First-principles data

## Na2SnI4 (Cmmm)
WC results
theoretical Eg (direct): 2.547 eV

## trigonal Al6Se5S (P3m1, No. 156), (0001) in-plane biaxial strain of +3%
HSE06+D3 results
theoretical Eg (direct): 2.428 eV
mh* (harmonic average over directions): 0.557 m_e
total energy per atom referenced to zero strain: 15.58 meV per atom
average in-plane stress (σxx + σyy)/2 (tensile > 0): 3.319 GPa

## orthorhombic ordered In0.8Al0.2P0.8Sb0.2 (Imm2, No. 44), (001) in-plane biaxial strain of +3%
WC results
theoretical Eg (direct): 0.185 eV

## Bi4SiSe8 (F-43m)
optB86b-vdW results
theoretical Eg (direct): 1.379 eV

## cubic SnRhTiLi (F-43m, No. 216)
DD-r2SCANH results
theoretical Eg (direct): 1.909 eV

## Na3NbO8 (I-42m)
GW (G0W0 from HSE06) results
theoretical Eg (direct): 6.401 eV

## In2F3 (C2/m)
DD-r2SCANH results
theoretical Eg (direct): 3.556 eV

## monoclinic InSb3S2Te4 (Pm, No. 6), (001) in-plane biaxial strain of +1%
GW (G0W0 from HSE06) results
theoretical Eg (direct): 1.094 eV

## orthorhombic HgNa2Br4 (Cmmm, No. 65)
HSE results
theoretical Eg (direct): 2.994 eV

## orthorhombic PbCsI2Br (Pmmm, No. 47)
GGA-PBEsol results
theoretical Eg (direct): 2.167 eV

## PdGeS4 (P2/m)
HSE06+D3(BJ) results
theoretical Eg (direct): 1.530 eV

## rhombohedral BiScBa2O6 (R-3, No. 148), constrained to the Pb2ScBiO6 lattice
HSE results
theoretical Eg (direct): 3.990 eV

## ordered ScSbS0.5Te2.5, sheet
GGA-PBEsol results
theoretical Eg (direct): 0.835 eV

## MgSbTe2I (C2/m)
GLLB-SC results
theoretical Eg (direct): 2.185 eV

## monoclinic C6FI2N3O6 (C2, No. 5), +2% axial strain along [001] at fixed cross-section
r2SCAN+D3(BJ) results
theoretical Eg (direct): 2.331 eV

## P4N6O (Pnnm)
B1WC results
theoretical Eg (direct): 6.216 eV

## trigonal CdSc2GeO5 (P3m1, No. 156), constrained to the Sc2ZnGeO5 lattice
HSE results
theoretical Eg (direct): 3.129 eV
optical transition energy (median): 7.367 eV

## cubic Al5CuSe8 (F-43m, No. 216)
MVS results
theoretical Eg (direct): 1.651 eV

## C10H22MgN4O16P4 (P-1), at 2 GPa
rVV10 results
theoretical Eg (direct): 4.241 eV

## antiperovskite Sr3GeO (Pnma, No. 62)
HSE results
theoretical Eg (direct): 0.859 eV

## trigonal ZnCd2S3 (P3m1, No. 156)
TASK results
theoretical Eg (direct): 2.709 eV

## rhombohedral ordered SbScSe1.5Te1.5 (R3m, No. 160), (0001) plane strained biaxially by -1.5%, remaining dimensions unchanged
DFT-LDA results
theoretical Eg (direct): 0.503 eV

## hexagonal Bi2Ge3O9 (P63/m, No. 176), (0001) in-plane biaxial strain of +1%
HSE results
theoretical Eg (direct): 4.520 eV

## tetragonal OCl2 (I41/amd, No. 141), at a pressure of 1 GPa
GLLB-SC results
theoretical Eg (direct): 2.923 eV